First-principles data

1. quartz (SiO2) (P3_221, #154), Mg dopant on a Si site adjacent to a S dopant on an O site, charge state -1, total spin 1/2, approximate point group C1: DD-PBE0 on HSE06 geometries net spin on all the Mg atoms 0.00 electrons, net spin on all the O atoms 0.16 electrons, net spin on all the S atoms 0.82 electrons, net spin on all the Si atoms 0.02 electrons
2. MgO (Fm-3m), Rh on Mg's site, charge +2, spin 1/2, about D4h symmetry: r2SCAN on HSE06 geometries net spin on all the Mg atoms 0.01 electrons, net spin on all the O atoms 0.33 electrons, net spin on all the Rh atoms 0.66 electrons